1. Cs3TlCa2Cl9 (P-3m1): DFT-HSE06 largest absolute integrated magnetization in any Tl atomic sphere 0.31 μ_B